First-principles data

| compound | space group | functional | ΔH_f [eV/atom] |
|---|---|---|---|
| Cr3Co6InGa2 | Immm | r2SCAN | 0.04 |